Simulation summary

DFT-PBEsol gives Cs2ClBr (Fm-3m) (remark: doubtful) a hole mass (harmonic mean over directions) of 1.157 m_e.

PBE+D3 gives Na$_3$AuBr$_4$ (sodium gold bromide) (No. 139) a hole mass (harmonic mean over directions) of 0.548 m_e.